At the HSE level, MgScAu2Si2 (space group No. 187) (remark: doubtful: it includes the strain energy of another functional's geometry) shows an energy of formation of -0.6 eV per atom.
According to HSE, Cu2HgSiTeS3 (space group No. 8) has an energy of formation of -0.4 eV per atom.
At the MACE-MPA-0 (machine-learned potential) level, RhNi2Pt2 (space group C2/m) shows an energy of formation of 0.0 eV per atom.
According to r²SCAN, Sc4Li2Al3Ga (space group No. 38) has an energy of formation of -0.3 eV per atom.
At the GGA-PBEsol level, Heusler ScCu2Ga (space group No. 225) shows an energy of formation of -0.4 eV per atom.
According to rVV10, an isolated sheet of Ta2Pt3S2Se8 (space group No. 12) (1-layer-thick film) has an energy of formation of -0.4 eV per atom.
At the MS2 level, Cs3KAu4 (space group No. 229) shows an energy of formation of -0.1 eV per atom.
According to HSE, zircon-type lutetium vanadate (space group No. 141) has an energy of formation of -3.1 eV per atom.
At the rev-vdW-DF2 level, Al5B2N7 (space group R3m) (remark: doubtful: it includes the strain energy of another functional's geometry) shows an energy of formation of -1.3 eV per atom.
At the HSE level, disodium peroxide (space group No. 64) shows an energy of formation of -1.1 eV per atom. When Na2O2 (P-62m) is measured, the formation enthalpy is -510.9 kJ/mol, or -1.324 eV/atom (298 K).
According to r²SCAN, lanthanum orthoniobate (space group No. 36) has an energy of formation of -3.4 eV per atom.
At the r2SCAN+SOC level, Hf2ZnN (space group No. 166) (remark: doubtful: it includes the strain energy of another functional's geometry) shows an energy of formation of -1.0 eV per atom.
At the mBEEF level, CdSnBi2 (space group No. 122) (remark: doubtful: it includes the strain energy of another functional's geometry) shows an energy of formation of 0.0 eV per atom.
According to SevenNet-0 (machine-learned potential), FeRhS4 (space group P21/c) has an energy of formation of -0.4 eV per atom.
According to MACE-MPA-0 (machine-learned potential), an isolated sheet of Pt3Se4Te2 (space group No. 8) (1-layer-thick film) (remark: doubtful: it includes the strain energy of another functional's geometry) has an energy of formation of -0.4 eV per atom.
At the MACE-MPA-0 (machine-learned potential) level, ZnCdAc4O8 (space group No. 65) shows an energy of formation of -2.7 eV per atom.
At the MACE-MPA-0 (machine-learned potential) level, TiCrMnAl (space group No. 216) shows an energy of formation of -0.2 eV per atom.
At the HSE level, InGa2As2Sb (space group No. 119) (remark: doubtful: it includes the strain energy of another functional's geometry) shows an energy of formation of -0.3 eV per atom.
At the WC level, caesium manganese bromide (space group No. 194) (remark: not the ground state) shows an energy of formation of -1.5 eV per atom.
At the r2SCAN+SOC level, SrMgAl4 (space group No. 191) shows an energy of formation of -0.2 eV per atom.
At the BEEF-vdW level, Sn3Ge4S3Te4 (space group No. 8) (remark: doubtful: it includes the strain energy of another functional's geometry) shows an energy of formation of -0.2 eV per atom.
At the r2SCAN+SOC level, an isolated sheet of Sc2PTe2 (space group No. 166) (1-layer-thick film) (remark: doubtful: it includes the strain energy of another functional's geometry) shows an energy of formation of -1.3 eV per atom.
According to r2SCAN+rVV10, Ti5In4Al (space group No. 123) (remark: doubtful: it includes the strain energy of another functional's geometry) has an energy of formation of -0.3 eV per atom.
At the r2SCAN-L level, ThSi2-type YSi2 (space group I41/amd) (remark: doubtful: it includes the strain energy of another functional's geometry) shows an energy of formation of -0.5 eV per atom.